compound & system & theory & remark & result \\
\hline
uncovered monoclinic HfO$_{2}$ (001) & etch step *Hf + *OH + HBr(g) → *Hf-Br + H2O(g) (HBr turning OH into H2O; once the site has reacted with 1 HBr), 1.06 nm² cell & r2SCAN+rVV10 & the reference surface relaxed to a lower form; the saddle covers only a later part of the step; the surface is metastable, as it has a lower form & TS Bader partial charge on the reacting O atom -1.32 e; TS Bader partial charge on the reacting Br atom -0.33 e; TS Bader partial charge on the reacting H atom 0.34 e \\
amorphous SiO2 with 4.1 OH per nm² & etch step (*O)2Si(OH)2 + HF(g) + NH3(g) → (*O)SiF(OH)2 + *OH + NH3(g) (HF breaking the Si-O back bond, with NH3 as the proton's relay), at a site where one Si atom starts bonded to O at 1.60, O at 1.63, O at 1.64, O at 1.64 Å, 1.45 nm² cell & r2SCAN+rVV10 & one patch of a glass that a learned potential made; one site of one small amorphous model; the saddle covers only a later part of the step; the surface is metastable, as it has a lower form & TS Bader partial charge on the reacting O atom -1.53 e; TS Bader partial charge on the reacting Si atom 3.35 e; TS Bader partial charge on the reacting F atom -0.88 e; TS Bader partial charge on the reacting N atom -1.10 e \\
a-Al$_{2}$O$_{3}$ (7.2 OH/nm²) & reaction O-H* + MoO2Cl2 → O-MoO2Cl* + HCl at a full inhibitor layer of pyrrole (bound by pyrrole + OH* → C4H4N* + H2O; 2.7 per nm²), 1.11 nm² cell & r2SCAN+rVV10 & one patch of a glass that a learned potential made; the slab has a lower form & partial charge of the reacting O atom at the transition state from Bader analysis -1.20 e; partial charge of the reacting H atom at the transition state from Bader analysis 0.50 e; partial charge of the reacting Mo atom at the transition state from Bader analysis 2.60 e; partial charge of the reacting Cl atom at the transition state from Bader analysis -0.51 e \\
pristine Mo(110) & reaction iPrOH → OiPr* + H* (by O-H scission; iPrOH = isopropanol), 1.12 nm² cell & r2SCAN+rVV10 & - & partial charge of the reacting O atom at the transition state from Bader analysis -1.15 e; partial charge of the reacting H atom at the transition state from Bader analysis 0.20 e \\